Calculated properties

We ran hybrid DFT (HSE06) on the La-Sc pair (La_Zr–Sc_Zr) in monoclinic zirconia (P2_1/c, no. 14) (charge -1, spin 1/2, about C1 symmetry, nucleus: O with 3 Zr at 2.05 to 2.15 Å, 4.91 Å from the atom with the most spin) (remark: this charge is never the stable one) and found that its isotropic ¹⁷O hyperfine constant A_iso is -2.93 MHz, its axial component of the ¹⁷O hyperfine tensor, (A∥ − A_iso)/2 is -2.69 MHz, its eQV_zz/h at the ¹⁷O nucleus is -0.58 MHz, its quadrupolar asymmetry parameter ηQ is 0.84, its site spin magnetisation (Voronoi-cell integration) is 0.015 electrons and its p-orbital spin population in the atom's PAW sphere is 0.013 electrons.
When a Pd atom occupying a Mg lattice site in magnesium oxide (charge -1, spin 1/2, about D4h symmetry, nucleus: O with 5 Mg at 1.92 to 2.08 Å and 1 Pd at 2.38 Å, 2.38 Å from the atom with the most spin, mean of 2 alike) is calculated with hybrid DFT (HSE06), the isotropic ¹⁷O hyperfine constant A_iso is 7.68 MHz, the axial component of the ¹⁷O hyperfine tensor, (A∥ − A_iso)/2 is 0.04 MHz, the eQV_zz/h at the ¹⁷O nucleus is 0.72 MHz, the quadrupolar asymmetry parameter ηQ is 0.00, the site spin magnetisation (Voronoi-cell integration) is -0.008 electrons and the s contribution to the site's PAW-sphere spin magnetisation is -0.001 electrons.
When Hf on Al's site next to a vacancy of Al in alpha-Al2O3 (R-3c) (charge 0, spin 1, about C1 symmetry, nucleus: O with 3 Al at 1.88 to 1.95 Å, with the most spin) is calculated with PBEsol on HSE06 geometries, the isotropic ¹⁷O hyperfine constant A_iso is -13.7 MHz, the axial component of the ¹⁷O hyperfine tensor, (A∥ − A_iso)/2 is -46.9 MHz, the eQV_zz/h at the ¹⁷O nucleus is -9.05 MHz and the site spin magnetisation (Voronoi-cell integration) is 0.609 electrons.
We ran hybrid DFT (HSE06) on Ti on Hf's site next to interstitial H in HfO2 (Pca21) (charge 0, spin 1/2, about C1 symmetry, nucleus: O with 1 H at 0.97 Å, 1 Ti at 2.15 Å and 2 Hf at 2.25 to 2.29 Å, 2.15 Å from the atom with the most spin) (remark: the electron may be partly the host's own) and found that its isotropic ¹⁷O hyperfine constant A_iso is 2.97 MHz, its axial component of the ¹⁷O hyperfine tensor, (A∥ − A_iso)/2 is -1.25 MHz, its eQV_zz/h at the ¹⁷O nucleus is -6.16 MHz, its quadrupolar asymmetry parameter ηQ is 0.13, its site spin magnetisation (Voronoi-cell integration) is 0.008 electrons and its p-orbital spin population in the atom's PAW sphere is -0.002 electrons.
When a vacancy on the O sublattice in IGZO (P2/m, no. 10) (Ga and Zn ordered in rows, charge +1, spin 1/2, on the O site with 3 In and 1 Zn at a mean 2.12 Å, about Cs symmetry, nucleus: O with 1 Zn at 2.03 Å and 3 In at 2.13 to 2.19 Å, 3.94 Å from the atom with the most spin) is calculated with DD-PBE0 on HSE06 geometries (remark: this charge is never the stable one), the isotropic ¹⁷O hyperfine constant A_iso is -70.7 MHz, the axial component of the ¹⁷O hyperfine tensor, (A∥ − A_iso)/2 is -10.1 MHz, the eQV_zz/h at the ¹⁷O nucleus is 1.53 MHz and the site spin magnetisation (Voronoi-cell integration) is 0.068 electrons.
When an Os atom occupying a Ti lattice site in tetragonal strontium titanate (I4/mcm, no. 140) (charge +3, spin 1/2, about C1 symmetry, nucleus: O with 2 Ti at 1.89 to 2.02 Å and 4 Sr at 2.74 to 2.78 Å, 4.35 Å from the atom with the most spin) is calculated with PBEsol on HSE06 geometries (remark: some of the distortion may be the host's own), the isotropic ¹⁷O hyperfine constant A_iso is -1.05 MHz, the axial component of the ¹⁷O hyperfine tensor, (A∥ − A_iso)/2 is -1.61 MHz, the eQV_zz/h at the ¹⁷O nucleus is -0.48 MHz and the site spin magnetisation (Voronoi-cell integration) is 0.010 electrons.
When an Ag atom occupying a Ge lattice site in rutile germanium dioxide (charge -1, spin 1, about D2h symmetry, nucleus: O with 2 Ge at 1.82 Å and 1 Ag at 2.04 Å, 2.04 Å from the atom with the most spin, mean of 2 alike) is calculated with PBEsol on HSE06 geometries, the isotropic ¹⁷O hyperfine constant A_iso is -56.2 MHz, the axial component of the ¹⁷O hyperfine tensor, (A∥ − A_iso)/2 is -10.9 MHz, the eQV_zz/h at the ¹⁷O nucleus is 8.12 MHz and the site spin magnetisation (Voronoi-cell integration) is 0.134 electrons.
We ran DD-PBE0 on HSE06 geometries on the F-La pair (F_O–La_Zr) in ordered Hf0.5Zr0.5O2 (Pc, no. 7) (polar orthorhombic phase, Hf and Zr in alternate (001) planes, charge -1, spin 1/2, on the O site with 1 Hf and 2 Zr at a mean 2.11 Å, about C1 symmetry, nucleus: O with 2 Hf at 2.13 to 2.19 Å and 2 Zr at 2.14 to 2.17 Å, 2.17 Å from the atom with the most spin) (remark: this charge is never the stable one) and found that its isotropic ¹⁷O hyperfine constant A_iso is -1.83 MHz, its axial component of the ¹⁷O hyperfine tensor, (A∥ − A_iso)/2 is -6.49 MHz, its eQV_zz/h at the ¹⁷O nucleus is -0.84 MHz and its site spin magnetisation (Voronoi-cell integration) is 0.077 electrons.
When a Re atom occupying a Zn lattice site in zinc oxide (charge +3, spin 1, about C3v symmetry, nucleus: O with 4 Zn at 1.90 to 2.00 Å, 4.36 Å from the atom with the most spin, mean of 6 alike) is calculated with PBEsol on HSE06 geometries, the isotropic ¹⁷O hyperfine constant A_iso is -2.00 MHz, the axial component of the ¹⁷O hyperfine tensor, (A∥ − A_iso)/2 is -0.47 MHz, the eQV_zz/h at the ¹⁷O nucleus is -0.81 MHz and the site spin magnetisation (Voronoi-cell integration) is 0.005 electrons.
We ran hybrid DFT (HSE06) on the N-Y pair (N_O–Y_Ti) in anatase titanium dioxide (charge -1, spin 1/2, about C2v symmetry, nucleus: O with 3 Ti at 1.84 to 2.01 Å, 3.91 Å from the atom with the most spin, mean of 2 alike) (remark: this charge is never the stable one) and found that its isotropic ¹⁷O hyperfine constant A_iso is 2.24 MHz, its axial component of the ¹⁷O hyperfine tensor, (A∥ − A_iso)/2 is 0.17 MHz, its eQV_zz/h at the ¹⁷O nucleus is -0.69 MHz, its quadrupolar asymmetry parameter ηQ is 0.59 and its site spin magnetisation (Voronoi-cell integration) is -0.001 electrons.
When the Y-H pair (Y_Hf–H_i) in hafnon (hafnium silicate) (charge -1, spin 1/2, about C1 symmetry, nucleus: O with 1 Si at 1.63 Å, 1 Hf at 2.09 Å and 1 Y at 2.41 Å, 1.9 Å from the atom with the most spin) is calculated with r2SCAN on HSE06 geometries (remark: this charge is never the stable one; in a test radical the isotropic part was over 25% off the all-electron value), the isotropic ¹⁷O hyperfine constant A_iso is -65.1 MHz and the axial component of the ¹⁷O hyperfine tensor, (A∥ − A_iso)/2 is -24.9 MHz.
We ran DD-PBE0 on HSE06 geometries on Li on Ga's site next to S on O's site in beta-Ga2O3 (C2/m) (charge +1, spin 1/2, on the Ga site with 4 O at a mean 1.84 Å and the O site with 3 Ga at a mean 1.91 Å, about C1 symmetry, nucleus: O with 1 Li at 1.79 Å and 2 Ga at 1.79 to 1.84 Å, 2.78 Å from the atom with the most spin) (remark: this charge is never the stable one) and found that its isotropic ¹⁷O hyperfine constant A_iso is -8.62 MHz, its axial component of the ¹⁷O hyperfine tensor, (A∥ − A_iso)/2 is -5.12 MHz, its eQV_zz/h at the ¹⁷O nucleus is -5.75 MHz and its site spin magnetisation (Voronoi-cell integration) is 0.030 electrons.
We ran DD-PBE0 on HSE06 geometries on the As-Sn pair (As_Si–Sn_Si) in α-quartz silica (charge 0, spin 1/2, about C1 symmetry, nucleus: O with 1 Si at 1.63 Å and 1 As at 1.83 Å, 1.83 Å from the atom with the most spin) (remark: this charge is never the stable one) and found that its isotropic ¹⁷O hyperfine constant A_iso is -149 MHz, its axial component of the ¹⁷O hyperfine tensor, (A∥ − A_iso)/2 is -38.4 MHz, its eQV_zz/h at the ¹⁷O nucleus is -6.35 MHz and its site spin magnetisation (Voronoi-cell integration) is 0.221 electrons.
We ran hybrid DFT (HSE06) on the F-O pair (F_O–O_N) in sinoite (disilicon dinitride oxide) (charge +1, spin 1/2, about C1 symmetry, nucleus: O with 3 Si at 1.72 to 1.86 Å, part of the defect, 1.86 Å from the atom with the most spin) (remark: this charge is never the stable one) and found that its isotropic ¹⁷O hyperfine constant A_iso is -164 MHz, its axial component of the ¹⁷O hyperfine tensor, (A∥ − A_iso)/2 is -13.4 MHz, its eQV_zz/h at the ¹⁷O nucleus is 5.94 MHz, its quadrupolar asymmetry parameter ηQ is 0.29, its site spin magnetisation (Voronoi-cell integration) is 0.108 electrons and its s contribution to the site's PAW-sphere spin magnetisation is 0.017 electrons.
We ran hybrid DFT (HSE06) on the F-vacancy pair (F_O–V_O) in A-lanthanum oxide (charge -1, spin 1, on the O site with 6 La at a mean 2.73 Å and the O site with 4 La at a mean 2.39 Å, about Cs symmetry, nucleus: O with 4 La at 2.32 to 2.41 Å, 4.54 Å from the atom with the most spin, mean of 2 alike) and found that its isotropic ¹⁷O hyperfine constant A_iso is -0.66 MHz, its axial component of the ¹⁷O hyperfine tensor, (A∥ − A_iso)/2 is -1.92 MHz, its eQV_zz/h at the ¹⁷O nucleus is 0.90 MHz, its quadrupolar asymmetry parameter ηQ is 0.57, its site spin magnetisation (Voronoi-cell integration) is 0.042 electrons and its p-orbital spin population in the atom's PAW sphere is 0.011 electrons.